Computed values

## InGaZnO4 in a low-density amorphous state at 5.53 g/cm³, In atom (bonded to 5 O at 2.05 to 2.16 Å), defect-free, quenched sample 6
r2SCAN with semicore states results
remark: such values missed their lab check, which had only other elements; a learned potential made the glass; the sign means little, as η is near 1
C_Q(¹¹⁵In): 138 MHz